According to rev-vdW-DF2, the formation of cyclo[CH₂CH₂CH₂CH₂CH₂CH₂CH₂CH]* and H* from cyclo[CH₂CH₂CH₂CH₂CH₂CH₂CH₂CH₂]* on the Si termination of PtSi(011) (lattice constants b < a < c) (remark: not checked against measurements) has an energy change of the surface reaction, each species adsorbed on its own of -0.99 eV.

At the rev-vdW-DF2 level, the reaction Ti(N(CH3)2)(NH2)(Cp)* → Ti(HN(CH3)2)Cp(NH)* on N/Ti-terminated TiN(100) (remark: this method puts whole depositions too far uphill) shows an energy change of the surface reaction, each species adsorbed on its own of 1.13 eV.

At the optB88-vdW//rev-vdW-DF2 level, the reaction SiClF(a) → SiF(a) + Cl(a) on IrSi(011), Si termination, b < a < c axis convention (remark: not checked against measurements) shows an energy change of the surface reaction, each species adsorbed on its own of 0.08 eV.

At the optB88-vdW//rev-vdW-DF2 level, BO* → B* + O* on Al/Co-terminated CoAl(110) (remark: not checked against measurements) shows an energy change of the surface reaction, each species adsorbed on its own of 0.62 eV.

At the RPBE//rev-vdW-DF2 level, the conversion of adsorbed CH₃C and adsorbed oxygen into adsorbed CH₂C and adsorbed OH on Co(0001) (remark: not checked against measurements) shows an energy change of the surface reaction, each species adsorbed on its own of 0.58 eV.

According to r2SCAN+rVV10, the reaction BH2* → BH* + H* (decomposition of an adsorbed fragment; the group's H moves to a surface Si atom that is three or more bonds from its site, and its B atom bonds to a surface Si atom that is two bonds from its site) at the two atoms of one dimer (Si-BH2 and Si-H) on otherwise clean silicon (001)-(2×1) surface (2.36 nm² cell) (remark: not checked against measurements; a bare dimer is flat rather than buckled in some state; the surface rearranged as it relaxed) has a reaction energy of -0.60 eV and a reaction energy to the product at the most stable site found of -0.77 eV.

At the r2SCAN+rVV10 level, the reaction O-H* + Si3H8 → O-SiH2(SiH3)* + SiH4 on methylated a-SiO₂ (SiOCH model) with 2.8 Si-CH₃ and 1.4 OH per nm² (1.45 nm² cell) (remark: not checked against measurements; one patch of a glass that a learned potential made; the slab may have a lower form) shows a final-state energy with products adsorbed, relative to reactants at infinite separation of -1.22 eV, a reaction energy to the fully separated products, referenced to the separated reactants of -1.08 eV and a product desorption energy of 0.14 eV.

At the RPBE//rev-vdW-DF2 level, the reaction H2* → 2 H* on Mo(110) precovered with 7.1 F per nm² (1.12 nm² cell) (remark: not checked against measurements; the layer rearranges into a higher form than its reference, and a lower one may exist) shows an energy change of the surface reaction, each species adsorbed on its own of -0.73 eV.

According to r2SCAN+rVV10, the reaction BuPO3H2* → BuPO3H2 at a full inhibitor layer of butylphosphonic acid (bound by BuPO3H2 + OH* → PC4H10O3* + H2O; 4.5 per nm²) on hydroxylated monoclinic ZrO2(-111), with 4.5 bridging OH per nm² (1.33 nm² cell) (remark: this method missed its lab check on layers' densities and losses) has a ΔE_rxn (separated products) of 2.29 eV.

According to rev-vdW-DF2, the reaction Ru(Me-amd)2(CO)2* + O* → Ru(CH3NC(CH3)NCH2)(Me-amd)(CO)2* + OH* on Ru(10-15) (Me-amd: N,N'-dimethylacetamidinate) (remark: this method puts whole depositions too far uphill) has an energy change of the surface reaction, each species adsorbed on its own of 0.10 eV.

At the r2SCAN+rVV10//rev-vdW-DF2 level, the H₂O* + I* -> HI* + OH* step on the Si-terminated Mo₃Si(110) slab (remark: not checked against measurements) shows an energy change of the surface reaction, each species adsorbed on its own of 0.77 eV.

At the rev-vdW-DF2 level, the dissociation of adsorbed CH₂OH into adsorbed CHOH and H on the Al/Ni-terminated NiAl(110) surface (remark: not checked against measurements) shows an energy change of the surface reaction, each species adsorbed on its own of 0.31 eV.

At the rev-vdW-DF2 level, the reaction RhO(EtCp)* → RhO* + (EtCp)* on Rh(211) (remark: this method puts whole depositions too far uphill; a bond is so stretched that an adsorbate may be little more than its pieces) shows an energy change of the surface reaction, each species adsorbed on its own of -0.06 eV.

At the rev-vdW-DF2 level, the decomposition of adsorbed CH₂NH₂ to adsorbed CH₂NH and adsorbed H on silicon-terminated TiSi(210) (indexed with b < c < a) (remark: not checked against measurements) shows an energy change of the surface reaction, each species adsorbed on its own of -0.03 eV.

According to r2SCAN+rVV10, the reaction Mo(NtBu)2(NMe2)2 → Mo(NtBu)(NMe2)2* + NtBu* (Mo(NtBu)2(NMe2)2 = bis(tert-butylimido)bis(dimethylamido)molybdenum) on bare tungsten(110) (1.48 nm² cell) (remark: not checked against measurements; other bonds change too) has a final-state energy with products adsorbed, relative to reactants at infinite separation of -6.84 eV.

According to RPBE//rev-vdW-DF2, the surface reaction SiH₂F_ads → SiH₂_ads + F_ads on single-crystal Ir(111) (remark: not checked against measurements) has an energy change of the surface reaction, each species adsorbed on its own of 0.99 eV.